{"formula": "ScCu3Al2O6", "sg": "P-3m1", "xc": "PET-MAD-S 1.6 (machine-learned potential)", "mean atomic volume [Å3/atom]": 10.9}
{"formula": "Sr2Rh3Zn", "sg": "R-3m", "xc": "GGA-PBEsol", "mean atomic volume [Å3/atom]": 18.6}